Calculated properties

1. ordered Cs₀.₂₅Rb₁.₇₅Te (Pm, No. 6): WC (remark: doubtful: it includes the strain energy of another functional's geometry) formation energy referenced to the Pnma phases of Cs₂Te and Rb₂Te 7.405 meV per atom